Simulation summary

Task: estimate the DFT-LDA result for hexagonal WTiSi2 [P-6m2].
Answer: elastic stiffness c13 158.6 GPa, elastic stiffness c33 361.9 GPa, elastic stiffness c44 148.8 GPa, Poisson's ratio from the Hill-averaged bulk and shear moduli 0.295, longitudinal acoustic velocity (polycrystalline average) 6.082 km s⁻¹ and shear sound speed (polycrystalline) 3.279 km s⁻¹

Q: What does DFT (PBEsol) give for hexagonal Y2LuScO6 [P-6m2]?
A: The elastic stiffness c13 is 99.36 GPa, the elastic stiffness c33 is 219.9 GPa, the elastic stiffness c44 is 75.19 GPa, the Poisson's ratio from the Hill-averaged bulk and shear moduli is 0.309, the longitudinal acoustic velocity (polycrystalline average) is 6.465 km s⁻¹ and the shear sound speed (polycrystalline) is 3.396 km s⁻¹.

Task: estimate the optB88-vdW result for Zn6SSe3Te2 [P3m1].
Answer: elastic stiffness c13 40.02 GPa, elastic stiffness c33 107.1 GPa and elastic stiffness c44 19.12 GPa

Task: estimate the PBE+D3(BJ) result for hexagonal ordered W0.5Mo0.5SSe [P-6m2].
Answer: elastic stiffness c13 12.09 GPa, elastic stiffness c33 68.07 GPa and elastic stiffness c44 22.74 GPa